Simulation summary

r2SCAN meta-GGA run on amorphous InGaZnO4 of low density (4.75 g/cm³), O atom (bonded to 1 Ga and 2 Zn; 3.92 Å from the defect) at interstitial H (charge -1; as H on metal; nearest metals Zn at 1.7 Å, In at 1.8 Å, Zn at 2.9 Å, In at 3.2 Å and Ga at 3.3 Å) (remark: such values missed their lab check; a learned potential made the glass; usually not the lowest form at this charge) finished: ¹⁷O quadrupolar coupling constant C_Q = 5.06 MHz, EFG asymmetry parameter η = 0.33